DFT results

GGA-PBE predicts that vanadium tantalum oxide (VTaO4) (I-4m2) ((110)-plane biaxial strain: -3%) has a density of states within about 0.2 eV of the Fermi level of 0.521 states/eV per atom, a spin polarisation near the Fermi level of 91.31 % and a largest spin moment on one atom of 1.420 μB.
rev-vdW-DF2 predicts that Pt4Pd2Si3 (Amm2) has a density of states within about 0.2 eV of the Fermi level of 0.232 states/eV per atom.
GGA-PBEsol gives rutile chromium(IV) oxide (P42/mnm) a density of states within about 0.2 eV of the Fermi level of 0.250 states/eV per atom, a spin polarisation near the Fermi level of 99.99 % and a largest spin moment on one atom of 2.064 μB.
GGA-PBE predicts that intermetallic Al3Ni (Pm-3m) has a density of states within about 0.2 eV of the Fermi level of 0.488 states/eV per atom, a mean Fermi velocity of 6.923 10⁵ m/s, a shear modulus (Hill average) of 35.94 GPa, a Young's modulus (Hill average) of 97.38 GPa, an elastic constant C11 of 187.7 GPa and an elastic constant C12 of 73.83 GPa. In the lab, Al3Ni (Pnma) shows a Young's modulus of 138 GPa (single crystal, whisker, along its axis, median).